Simulation summary

Q: What does r2SCAN with half a core hole give for an O atom (neighbours Ga at 1.87 Å (which has 4 O), Ga at 1.99 Å (5 O), In at 2.06 Å (4 O); 3.91 Å from the defect) at an O vacancy (charge 0; the missing O was bonded to 3 Ga; nearest metals Ga at 1.4 Å, Ga at 1.9 Å, Ga at 2.3 Å, In at 3.4 Å and Ga at 3.7 Å) in amorphous InGaO_x (In/Ga = 1/1) (remark: such values missed their lab check; a learned potential made the glass)?
A: The shift of the onset of the O K-edge absorption (relative to the same atom without the defect) is -0.40 eV and the shift of the centroid of the O K-edge absorption (relative to the same atom without the defect) is 0.30 eV.